{"formula": "Ba4SeTe3", "sg": "Cmmm", "xc": "PET-MAD-S 1.6 (machine-learned potential)", "polycrystalline shear modulus in the Voigt-Reuss-Hill approximation [GPa]": 19.60, "aggregate Young's modulus Y (VRH) [GPa]": 48.87, "Poisson's ratio νH in the Hill approximation": 0.247, "longitudinal sound velocity vl (polycrystalline) [km/s]": 3.406, "transverse acoustic velocity vT in polycrystalline form [km/s]": 1.975, "Debye temperature (elastic) [K]": 188.1}
{"formula": "rubidium hexafluorobromate", "sg": "R-3m, rhombohedral", "xc": "PBEsol", "direction-averaged optical dielectric constant": 2.353, "mean long-wavelength refractive index": 1.534, "linear birefringence (e-ray index minus o-ray index)": 0.034}
{"formula": "AgInSn", "sg": "P42/mmc", "xc": "r²SCAN+D3(BJ)+SOC", "mean density of states in a window of roughly ±0.2 eV centred on EF [states/eV per atom]": 0.346}
{"formula": "Sn7STe6", "sg": "R-3m", "case": "on the lattice of Pb7STe6", "xc": "HSE06", "computed VBM–CBM gap [eV]": 0.37}
{"formula": "Ga2Al3As3Sb2", "sg": "Imm2", "xc": "r²SCAN", "hole effective mass (harmonic mean over directions) [mₑ]": 0.188}
{"formula": "CrAu5", "sg": "Cmmm", "case": "-0.75% biaxial strain in the (001) plane", "xc": "PBEsol", "magnetic moment per atom [μB per atom]": 0.00}
{"formula": "Ag2Cu3In", "sg": "P-62m, hexagonal", "xc": "PET-MAD-S 1.6 (machine-learned potential)", "lowest zone-center optical phonon frequency (negative if imaginary) [cm-1]": 69.27}
{"formula": "SrVZnF6", "sg": "P312", "xc": "r²SCAN+D3(BJ)", "me* [mₑ]": 0.57}